First-principles data

Co<sub>5</sub>Ru<sub>2</sub> (#166), (10-11) slab, t<sub>film</sub> = 11.0 Å; AM05 (remark: doubtful: it includes the strain energy of another functional's geometry); γ<sub>surf</sub> 2.87 J/m2
La<sub>4</sub>Sb<sub>3</sub>Bi (#139); GGA-PBEsol; density of states N(E) averaged over approximately E<sub>F</sub> ± 0.4 eV 0.212 states/eV per atom
Sn<sub>2</sub>InPdBa, (100) slab, ca. 10 Å thick, in the ordered crystal's own setting; optPBE-vdW; density of states N(E) averaged over approximately E<sub>F</sub> ± 0.2 eV 0.611 states/eV per atom
alpha-strontium metatantalate, Re-on-Ta substitution, 1-in-8 replacement; GGA-PBEsol (remark: doubtful: differences from other cells or methods may come from unequal k-meshes, smearings or other settings); highest spin magnetic moment among all atomic sites 0.919 μ_B